Computed values

r2SCAN+rVV10 on rev-vdW-DF2 geometries gives an ordered monolayer of the thiol C6HF5S (R-SH → RS* + ½ H2, R = pentafluorophenyl) on bare Ni(111) surface (coverage 3.21 molecules nm⁻², 2 per surface cell) (remark: this kind of calculation missed its lab check; such changes were mostly too negative) a change in work function on coating of -0.06 eV. rev-vdW-DF2//r2SCAN+rVV10 gives the removal of one surface atom as SiBr4(g) on initially bare Si(100), with buckled dimers (p(2×2)), after adsorbing 6.8 HBr per nm² (1.18 nm² cell) (remark: not checked against measurements; a rebuilt layer, which a real surface needn't reach; an upper bound) a removal energy (at the easiest site found, with any ligands taken from the surface) of 2.80 eV. DD-PBE0 on HSE06 geometries gives a boron–nitrogen defect pair (B_Si–N_O) in disilicon dinitride oxide (Cmc21, No. 36) (charge 0, spin 1, about C1 symmetry, nucleus: N with 1 B at 1.56 Å and 2 Si at 1.72 Å, 2.47 Å from the atom with the most spin) an isotropic ¹⁴N hyperfine coupling a of 6.42 MHz, an axial ¹⁴N hyperfine coupling b (A∥ = a + 2b) of 2.25 MHz, a quadrupole coupling eQVzz/h of ¹⁴N of -2.25 MHz and a net spin on the atom (in its Voronoi cell) of 0.079 electrons. optB88-vdW//rev-vdW-DF2 gives Si2Cl6 adsorbed on Si-terminated C54-TiSi2(111) precovered with 3.3 (Cp) per nm² (1.82 nm² of surface per periodic cell) (remark: the same calculation in rev-vdW-DF2 missed its lab check on clean surfaces; the clean surface's cell may differ in width) a change in adsorption energy from the clean surface (positive if weaker) of -0.16 eV. rev-vdW-DF2 gives the reaction MoCp(CO)2(NO)* → MoCp(CO)2* + NO* on Mo(110) precovered with 9.1 NH per nm² (1.75 nm² of surface per periodic cell) (remark: this method missed its lab check on clean surfaces' barriers; the layer has a lower arrangement that the search missed; the layer rearranges into a higher form than its reference, and a lower one may exist) an activation barrier from the adsorbed reactant of 0.86 eV, an energy of the transition state relative to the gas-phase reactant of -4.32 eV and an energy of the transition state less that on the clean surface, both relative to the gas of 1.31 eV. LAK on r2SCAN geometries predicts that an In atom (neighbours O at 2.04, 2.05, 2.10 and 2.28 Å; nearest metal Ga at 3.07 Å; 2.33 Å from the defect) at an O vacancy with one H 3.4 Å away (charge 0; as H on metal; the missing O was bonded to 3 In and 1 Ga; the metals nearest to the vacant site are In at 1.6 Å, Ga at 2.2 Å, In at 2.3 Å, In at 3.3 Å and Ga at 3.6 Å) in amorphous In-Ga mixed oxide with a molar In-to-Ga ratio of 1:1 (remark: not checked against measurements; a learned potential made the glass; the isotropic part lacks core polarization; this form is never the stable one in HSE06) has an isotropic ¹¹⁵In hyperfine coupling of 655 MHz, a principal ¹¹⁵In hyperfine value (smallest in size) of 605 MHz, a principal ¹¹⁵In hyperfine value (middle in size) of 609 MHz and a principal ¹¹⁵In hyperfine value (largest in size) of 752 MHz. r2SCAN+rVV10 predicts that a free-standing (101) film of 6 cation layers cut from anatase (I41/amd) TiO2 (2×1 cell, bare, doped with 2 Y for Ti and 1 O vacancy per 39 Å² cell, dopants in the middle layers) (remark: not checked against measurements) has a mean effective coordination number of Y of 5.55, a mean bond length of Y of 2.247 Å, a mean Bader charge of Y of 2.26 e, a shortest distance from Y to Y of 3.47 Å, a shortest distance from Y to O vacancy of 0.94 Å and a mean change in the bond vectors far from the dopants of 0.06 Å. HSE06 hybrid DFT gives interstitial H near the GeO2/Ge(001) interface (d = 0.3 Å from interface 1 into a-GeO2, bonding: 1 O (q = +1), 1 Ge (q = -1)) (remark: one site in one model) a net spin moment (charge state -1) of 0.00 μB, a length of the H atom's shortest bond, to Ge (charge state -1) of 1.514 Å and an intrinsic atomic orbital (IAO) charge of the H atom (charge state -1) of -0.01 e. RPBE//r2SCAN+rVV10 gives the reaction O(surface) + 2 HF(g) → 2 F(surface) + H2O(g) on α-quartz SiO2(0001) with 9.7 F per nm², after replacing 0.7 O per nm² by 2 F each (1.44 nm² cell) (remark: not checked against measurements) a mean reaction energy (from zero up to this coverage) of -0.58 eV. r2SCAN+rVV10 predicts that the band of the Si-N stretch of NH2 bonded to Si (mixed with the motion of the slab's own bonds; the lower in wavenumber of 2 such; one mode per cell) at the reacting site after the step N-H* + Hf(NMe2)4 → N-Hf(NMe2)3* + HNMe2 on β-Si3N4(0001) with 6.0 NH2 and 6.0 NH per nm² (1.5 nm² cell) (remark: the product may have lower forms; less sure, as it couples to atoms that were held) has a share of the named motion in the band of 79 %. LAK with a full core hole on r2SCAN geometries gives an O atom (of a hydroxyl; neighbours In at 2.26 Å (which has 6 O), In at 2.32 Å (5 O), In at 2.41 Å (6 O); H at 0.990 Å; 0.99 Å from the defect) at interstitial H (charge +1; as a hydroxyl; nearest metals In at 2.6 Å, In at 2.7 Å, In at 2.9 Å, In at 3.0 Å and In at 3.2 Å) in amorphous In-Zn oxide (In:Zn = 5:1) (1 eV broadening, energy scale calibrated to ZnO's measured peak) (remark: not checked against measurements; a learned potential made the glass) a peak cross-section of the O K-edge absorption (1st of 3 peaks) of 0.93 Mb, a peak cross-section of the O K-edge absorption (2nd of 3 peaks) of 1.16 Mb and a peak cross-section of the O K-edge absorption (3rd of 3 peaks) of 1.00 Mb. HSE06 on r2SCAN geometries predicts that vacancy-mediated cobalt diffusion in hafnium diboride (P6/mmm, No. 191) (substitutional on the Hf site, paired with V_Hf) (remark: not checked against measurements; an upper bound; a hybrid on so coarse a k-mesh is unreliable in a metal; activation energies built on it missed their lab check) has a migration barrier (within the (001) plane) of 5.00 eV. PBEsol ΔSCF on r2SCAN+rVV10 geometries predicts that an O atom (in OH; bonded to H, and to C of the surface) of reacted atomic O (turned into OH (with H from the slab, on C)) on diamond(111) face saturated with one H per topmost C atom (surface coverage 1.14 nm⁻²) (remark: not checked against measurements; other products may be lower) has a core-level O 1s binding-energy shift (relative to O bonded to 2 H in gaseous H2O) of -3.39 eV. PBEsol on rescaled r2SCAN geometries predicts that F at a vacancy trap on the Nb sublattice of niobium(IV) carbide (Fm-3m, No. 225) (F in a Nb vacancy surrounded by 5 Nb and 7 C, C host atoms displaced from ideal sites, vacancy creation included, F supplied by HF decomposition to H2, removed Nb to pure Nb) (remark: not checked against measurements; the defect's cell may have distorted, which slightly raises its energy) has a solution energy (without zero-point energy) of 5.61 eV and a solution energy (with zero-point energy from r2SCAN) of 5.54 eV. HSE06 at r2SCAN's lattice gives As on B's site next to interstitial H in cubic BAs (F-43m) (charge 0, C3v symmetry) a bond length H-As (at the defect, 64-site cell, one k-point) of 1.588 Å. r2SCAN meta-GGA gives the Ti_Rh-C_i pair in metallic rhodium (Fm-3m, No. 225) (supercell of 108 sites, pair distance 2.19 Å, 4 shared host neighbours, C with 5 neighbouring Rh) (remark: not checked against measurements) a binding energy (positive if they attract) of -0.046 eV. r2SCAN on HSE06 geometries predicts that a niobium–zinc defect pair (Nb_Sn–Zn_Sn) in rutile stannic oxide (charge +1, spin 1, about C1 symmetry, nucleus: Sn with 6 O at 2.02 to 2.20 Å, 4.93 Å from the atom with the most spin) (remark: the isotropic part lacks core polarization) has an isotropic ¹¹⁹Sn hyperfine coupling a of 77.5 MHz and an axial ¹¹⁹Sn hyperfine coupling b (A∥ = a + 2b) of 2.87 MHz. GGA-PBEsol gives atomic fluorine adsorbed on the (110) surface of ruthenium aluminide (Pm-3m, No. 221) (stepped (5 4 -1) surface, unreconstructed, step direction [1-11], 10.9 Å terrace width, F midway across the terrace with 10.3 Å of step per F, bonded to 2 Al and 1 Ru on the terrace) (remark: not checked against measurements) an energy relative to its best terrace site of 0.00 eV. LAK on r2SCAN geometries predicts that a Zn atom (with a share of the trapped electrons; neighbours O at 2.05, 2.05 and 2.08 Å; nearest metal Ga at 2.59 Å; 1.52 Å from the defect) at an O vacancy with one H 2.4 Å away (charge -1; as H on metal; the missing O was bonded to 1 Ga and 2 Zn; the metals nearest to the vacant site are Zn at 1.5 Å, Ga at 1.6 Å, Zn at 1.6 Å, Zn at 3.5 Å and Ga at 3.6 Å) in low-density amorphous InGaZnO4 (5.24 g/cm³) (remark: such values missed their lab check; a learned potential made the glass; metals trap two of the electrons, and in HSE06 such forms are almost never as stable as charge +1) has a quadrupole coupling C_Q of ⁶⁷Zn of -18.1 MHz and a field-gradient asymmetry η of 0.19. r2SCAN+rVV10 predicts that the reaction Ga(C2H5)3(g) → Ga(C2H5)2* + C2H5* (dissociative adsorption; Ga(C2H5)2 goes to the Sb atom and C2H5 to the In atom) at two bonded surface atoms (bare In and bare Sb) on clean InSb(110) (1.80 nm² cell) has a length of the new Ga-Sb bond in the product of 2.60 Å and a length of the new C-In bond in the product of 2.20 Å. HSE06 hybrid DFT gives an O vacancy with added S near the interface of amorphous HfO2 on amorphous In2O3 (2.4 Å into the amorphous In2O3 from interface 1) (remark: one site in one model; a lower structure may be missing; the passivant doesn't stay bonded at the defect; a nearby site is lower; a lower state of another sort isn't counted; includes a wider rearrangement of the stack; not checked against measurements) a passivation reaction energy (negative if exothermic) exchanging atoms with orthorhombic S8 (Fermi level at mid-gap of amorphous In2O3) of -3.67 eV and a passivation reaction energy (negative if exothermic) from H2S, releasing H2 (Fermi level at mid-gap of amorphous In2O3) of -3.24 eV. HSE06-D3(BJ)//r2SCAN+rVV10 gives the reaction O-H* + Ga(acac)3 → O-Ga(acac)2* + Hacac (first ligand exchange) on hydroxyl-covered β-Ga2O3(010) surface bearing 5.8 terminal and 5.8 bridging OH groups nm⁻² (cell cross-section 1.37 nm² parallel to the surface) (remark: not checked against measurements; a bond of the adsorbed molecule has already changed; that state lies past the path's highest saddle) an adsorption energy before reaction (negative if bound) of -1.37 eV. PBEsol on rescaled r2SCAN geometries gives an unsupported (001) film with a thickness of 2.93 nm, made of tantalum arsenide (I41md, No. 109) (asymmetric slab of 20 atomic layers, Ta-terminated top surface, 300 K, transport along the higher-conductivity in-plane <100> direction) (remark: not checked against measurements) a ballistic conductance per width (Fermi level shifted by -0.2 eV) of 12.8 G₀/nm, a ballistic conductance per width (Fermi level shifted by -0.1 eV) of 12.1 G₀/nm, a ballistic conductance per width (Fermi level shifted by +0.1 eV) of 6.96 G₀/nm and a ballistic conductance per width (Fermi level shifted by +0.2 eV) of 6.29 G₀/nm. r2SCAN+rVV10 predicts that one He atom in amorphous La2O3 (at one cell's lowest site, centred 2.63 Å from the nearest atom of the undisturbed glass, closest contact He to O 2.67 Å) (remark: not checked against measurements; a learned potential made the glass; a structure isn't fully relaxed) has a solution energy (from the free gas, negative if bound) of 0.09 eV and a zero-point correction to the solution energy of 0.04 eV. r2SCAN + one-dimensional multiphonon theory with HSE06 coupling gives a boron–vacancy defect pair (B_Ga–V_As) in ZB gallium(III) arsenide (total magnetization (μB): 1 for q = 0, 0 for q = -1, metastable minimum for q = 0) (remark: the same atoms are lower as another defect; a lower electronic state was found; the pair isn't bound at some charges; one vibration describes it poorly; such values missed their lab check badly, and real capture can be far faster) a direct multiphonon capture cross-section at 300 K (electron capture at charge 0) of 2.1e-15 cm². LC-ωPBE-D3(BJ)/SMD//B3LYP-D4 predicts that H3PO4-promoted aqueous hydrolysis of the Si–H bond in a Si(SiH3)2F-H cluster representing silicon (1 M etchant, 3 more waters treated explicitly, associative channel) (remark: this method missed its lab check; in ωB97M-V/SMD it lies below a neighboring minimum, so is no barrier from that side) has a Gibbs energy of the second transition state relative to the separated reactants (H transfer, 25 °C) of 54.7 kJ/mol. LAK on r2SCAN geometries gives a Zn atom (bonded to 4 O; 3.67 Å from the defect) at interstitial H (charge -1; as a hydroxyl; nearest metals Ga at 2.4 Å, Ga at 2.5 Å, In at 3.1 Å, Ga at 3.3 Å and Ga at 3.3 Å) in amorphous mixed oxide of indium, gallium and zinc in the atomic proportions 1:2:1 (remark: such values missed their lab check; a learned potential made the glass; metals trap two of the electrons, and in HSE06 such forms are almost never as stable as charge +1; includes a lasting rearrangement of the glass) a quadrupole coupling C_Q of ⁶⁷Zn of 23.2 MHz. HSE06 on r2SCAN geometries gives an O atom (bonded to 2 In and 2 Zn; 2.61 Å from the defect) at interstitial H (charge -1; as H on metal; nearest metals Zn at 1.6 Å, Zn at 1.8 Å, Zn at 2.5 Å, In at 2.9 Å and Zn at 3.3 Å) in amorphous In-Zn mixed oxide with a molar In-to-Zn ratio of 1:2 (remark: such values missed their lab check; a learned potential made the glass; usually not the lowest form at this charge; the sign means little, as η is near 1) a quadrupole coupling C_Q of ¹⁷O of 2.73 MHz. r2SCAN on HSE06 geometries predicts that a silicon–zirconium defect pair (Si_Hf–Zr_Hf) in monoclinic hafnium dioxide (charge +1, spin 1/2, about C1 symmetry, nucleus: O with 3 Hf at 2.07 to 2.18 Å and 1 O at 2.18 Å, with the most spin) (remark: in a test radical the isotropic part was over 25% off the all-electron value) has an isotropic ¹⁷O hyperfine coupling a of -93.7 MHz and an axial ¹⁷O hyperfine coupling b (A∥ = a + 2b) of -78.0 MHz. r2SCAN+rVV10 predicts that a 3-atom In cluster on Ir(111) (lowest flat-lying form) has a shortest In-In distance within the cluster of 3.15 Å, a shortest distance to a surface Ir atom of 2.68 Å, a net Bader charge on the cluster of 1.37 e, a net Hirshfeld spin moment on the cluster of 0.0 μB and an adhesion energy against the free cluster frozen in this shape (positive if bound) of 8.20 eV. r2SCAN meta-GGA gives the 12 non-hydroxyl O atoms (those within 4 Å of the defect) at interstitial H (charge +1; as a hydroxyl; nearest metals Ga at 2.3 Å, Ga at 2.5 Å, Ga at 2.6 Å, In at 2.8 Å and In at 2.9 Å) in amorphous In-Ga mixed oxide with a molar In-to-Ga ratio of 1:2 (remark: not checked against measurements; a learned potential made the glass; without the cell's charged background, about 0.2 eV higher per unit of positive charge) a mean initial-state O 1s binding-energy shift (relative to the same atoms without the defect) of 0.12 eV. RPBE on r2SCAN+rVV10 geometries gives ferroelectric orthorhombic (Pca2_1) HfO2(111) sandwiched between short-circuited V(111) electrodes (6-cation-layer film, bcc-V strained to the film lattice, abrupt monodomain model, polarization referenced to the cubic fluorite phase) (remark: not checked against measurements; an electrode reconstructed) an out-of-plane electric field in the film (negative if it opposes the polarization) of 1.1 MV/cm.